First-principles data

Within DFT-r2SCAN, BiInAgCo in Pmn21 (under uniaxial strain of -0.75% in the [100] direction) is found to have a unit cell dimension a of 3.293 Å, a b-axis lattice constant of 7.133 Å, a c-axis lattice parameter of 6.970 Å, a crystallographic density D_x of 9.952 g/cm³, an average nearest-neighbor distance of 2.663 Å and a minimum first-shell distance around In of 2.634 Å.

Within AM05, AgPd2Cr in P4/mmm (at 16 GPa) is found to have an electronic DOS in a window of about ±0.2 eV centered on the Fermi energy of 0.780 states/eV per atom, a mean Fermi velocity ⟨v_F⟩ of 2.989 10⁵ m/s, a spin polarization near the Fermi level of 81.28 % and a highest spin moment of any atom of 3.022 Bohr magnetons.

HfO2 in Pa-3 (on the lattice of PtO2) was studied in MS2, where its direction-averaged hole mass m_h (harmonic mean) equals 0.921 m_0 and its median ħω of optical transitions equals 9.449 eV.

In5AuLa in P4/mmm was studied in DFT-HSE06, where its bulk modulus B equals 60 GPa.

C8H6CrS4 in P-1 was studied in DFT (LDA), where its atomic volume equals 13.1 Å³ per atom.

PtCoGeSi3 in R3m was studied in DFT-HSE06, where its elastic modulus C33 equals 209.5 GPa, its elastic modulus C44 equals 48.45 GPa, its Poisson's ratio from the Hill-averaged bulk and shear moduli equals 0.374, its longitudinal sound speed in the polycrystalline material equals 5.431 km s⁻¹, its transverse sound velocity v_t of the polycrystalline aggregate equals 2.436 km s⁻¹ and its Debye temperature from elastic constants equals 335.3 K.

Ti7C2N5 in C2/m was studied in DFT-r2SCAN, where its unit cell dimension a equals 10.00 Å, its b-axis lattice constant equals 3.016 Å, its c-axis lattice parameter equals 9.053 Å, its crystallographic density D_x equals 5.245 g/cm³, its average nearest-neighbor distance equals 2.116 Å and its angle between the a and c axes of the conventional cell equals 95.80 deg.

Within DFT (LDA), U2RuGa8 in P4/mmm (+2.4% uniaxial strain along [001]) (remark: not the ground state) is found to have a calculated band gap of 0.00 eV.

PbRh2Cr in I4/mmm (using the CrRh2Sn cell parameters) was studied in MS0, where its magnetization M equals 0.00 μB per atom.

Within DFT-HSE06, PbGeAs2 in I-42d (at 2 GPa) is found to have a calculated band gap of 0.19 eV.

ZrTiCoIn in P4mm was studied in PET-OMat-S (machine-learned potential), where its elastic modulus C44 equals 15.31 GPa, its Poisson's ratio from the Hill-averaged bulk and shear moduli equals 0.395, its longitudinal sound speed in the polycrystalline material equals 4.491 km s⁻¹, its transverse sound velocity v_t of the polycrystalline aggregate equals 1.868 km s⁻¹ and its Debye temperature from elastic constants equals 241.3 K.

Within DFT-r2SCAN, Y3Co7Pt2 in R-3m is found to have an electronic DOS in a window of about ±0.4 eV centered on the Fermi energy of 0.852 states/eV per atom, a spin polarization near the Fermi level of -55.82 %, an elastic modulus C11 of 169.3 GPa, an elastic modulus C12 of 141.6 GPa, an elastic modulus C13 of 87.64 GPa and an elastic modulus C33 of 207.8 GPa.

WHf2S5Te in P3m1 was studied in rVV10 (remark: without LO-TO splitting), where its highest-frequency Γ mode without LO–TO splitting equals 330 cm-1.

Within DFT (LDA), Pt2VS6 in P-3m1 (at 4 GPa) is found to have a magnetization M of 0.13 μB per atom.

FeRu2LaO6 in R3 was studied in rSCAN, where its magnetization M equals 0.48 μB per atom.

Within DFT-r2SCAN, Zn2SnCaO4 in Pmm2 is found to have an enthalpy of formation of -1.83 eV atom⁻¹.